Simulation summary

AgSCO3F3 (R-3), sheet, 1 layer
functional: rev-vdW-DF2
effective mass of electrons: 0.82 m_e

monoclinic Fe2 Nb2 O7(0 1 0) surface (C2/m), 8.1 Å film
functional: r2SCAN+rVV10
calculated bandgap: 0.81 eV

orthorhombic Ga1 Mg6 Zn1 (Amm2), neutral vacant Zn site (Va$_{Zn}$), 32-atom cell, from the pure elements
functional: AM05
remark: doubtful: it includes the strain energy of another functional's geometry
ΔE$_f$: 0.90 eV

Mg4Sc5Rh (P4/mmm)
functional: r2SCAN
mean atomic volume: 22.1 A^3/atom

orthorhombic Ag2 Al1 Ca2 Ga5 (Amm2)
functional: v2-sregTM
DOS near E$_F$ (about ±0.4 eV): 0.350 states/eV per atom

zinc-blende AlAs (F-43m), (110) surface, 12.1 Å film
functional: HSE06@PBE
calculated bandgap: 1.70 eV
experiment: bulk AlAs (F-43m): band gap = 2.17 eV (298 K)

monoclinic In3 Mn1 Zr1 (P2/m)
functional: AM05
remark: not the ground state
DOS near E$_F$ (about ±0.4 eV): 0.614 states/eV per atom
spin polarization ratio near the Fermi energy: -13.51 %
highest spin moment of any atom: 3.680 μB

Sc2AlN3, (100) film, about 11 Å thick ({211} on the underlying cubic axes), with In for the outermost Sc
functional: PBEsol
DOS near E$_F$ (about ±0.2 eV): 0.442 states/eV per atom

VPt2Pd6 (Fmmm), neutral Pt vacancy, 27-atom cell
functional: PBEsol
DOS near E$_F$ (about ±0.4 eV): 0.969 states/eV per atom

rhombohedral Ga3 Ge1 Ni4 (R3), neutral N interstitial (N$_{i}$), 32-atom cell, from the pure elements
functional: r2SCAN-L
remark: doubtful: it includes the strain energy of another functional's geometry
ΔE$_f$: 2.93 eV

stannite Cu2ZnSiTe4 (I-42m), Ni substituting for Zn, 1 in 4
functional: r2SCAN
lattice parameter a: 5.963 Å
unit-cell edge length c: 11.82 Å
mean distance between the dopant and its 4 nearest neighbours: 2.537 Å
relative change in volume per atom: -1.201 %

ZrSnS4 (C2/c), sheet, 2 layers
functional: TM
calculated minimum direct band gap: 1.298 eV